crystal & space group & method & result \\
\hline
V3FeCo4 & Im-3m & r²SCAN+rVV10 & density 7.81 g/cm^3; energy relative to competing phases 67 meV per atom; cohesive energy 5.07 eV atom⁻¹; total density of states (TDOS) at EF 0.75 per eV per atom \\
Nb2MgSi & P-1 & DFT (r2SCAN) & ΔHf -0.42 eV atom⁻¹ \\